Simulation summary

formula & space group & case & functional & remark & result & experiment \\
\hline
Ba2Te2SeS & P1 & - & r2SCAN & - & volumetric mass density 4.816 g cm⁻³; unit cell dimension a 5.168 Å; lattice parameter b 5.597 Å; lattice parameter c 8.854 Å & - \\
NaBiSe$_2$ & R-3m, #166 & - & HSE06 & - & calculated band gap 1.71 eV & - \\
MgPd$_3$Au$_2$ & P-3m1, #164 & on the lattice of MgPd3Cu2 & PET-OMat-S (machine-learned potential) & - & lowest zone-centre optic mode frequency (negative when imaginary) 98.89 cm-1 & - \\
Fr2MnI2Cl4 & I4/mmm & +0.5% biaxial strain in the (001) plane & optB88-vdW+U & - & magnetic moment 0.34 μ_B/atom & - \\
AuGeAs$_2$ & C2/m, #12 & - & r²SCAN-L & - & electronic DOS in a window of about ±0.2 eV centered on the Fermi energy 0.351 states/eV per atom; mean Fermi velocity ⟨v$_F$⟩ 8.575 10⁵ m/s & - \\
BaAuSi$_2$P$_3$ & P2$_1$/m, #11 & - & MACE-MPA-0 (machine-learned potential) & - & lowest zone-centre optic mode frequency (negative when imaginary) 30.26 cm-1 & - \\
PtCu3Ag2 & P-3m1 & - & HSE06 & - & calculated band gap 0.00 eV & - \\
ScCo$_4$Zn & F-43m, #216 & - & PBEsol & - & elastic modulus C$_{44}$ 72.10 GPa; largest atomic spin magnetic moment 1.221 μ_B; ν$_H$ 0.341; aggregate compressional wave velocity V$_P$ 5.540 km s⁻¹; transverse acoustic velocity v$_T$ in polycrystalline form 2.724 km s⁻¹; Debye characteristic temperature from elastic data 394.3 K & - \\
InGa2AlP4 & P-42m & - & PBEsol & - & lowest zone-centre optic mode frequency (negative when imaginary) 77.75 cm-1; average high-frequency dielectric constant 10.26; zero-frequency electronic refractive index (directional average) 3.203 & - \\
SrMg$_2$Pd & R3m, #160 & - & SevenNet-l3i5 (machine-learned potential) & - & bulk modulus B 33 GPa & - \\
CdZnIn$_4$O$_8$ & R3m, #160 & +1.6% biaxial strain in the (0001) plane, other dimensions held & PBEsol & doubtful: two programs disagree under PBEsol & strain energy 7.110 meV atom⁻¹ & - \\
Lu2TaBiO8 & C2 & - & HSE06 & - & calculated band gap 2.93 eV & - \\
ramsdellite TiO2 & Pnma & - & DD-RSH-CAM & - & calculated E$_g$^dir 5.379 eV & TiO2 (anatase, I41/amd): smallest direct gap = 3.5 eV \\
ordered Cd$_{0.5}$Zn$_{0.5}$S & P-4m2, #115 & +1.6% uniaxial strain along [001] & AM05 & - & calculated band gap 1.36 eV & - \\
Ta$_2$AuMg & P4/mmm, #123 & - & rVV10 & - & heat of formation 0.19 eV per atom & - \\
ordered GeS$_{0.5}$Se$_{1.5}$ & Pm, #6 & on the lattice of Hf2SSe3 & r²SCAN+D3(BJ) & without LO-TO splitting & ω$_{max}$(Γ) 308 cm-1 & - \\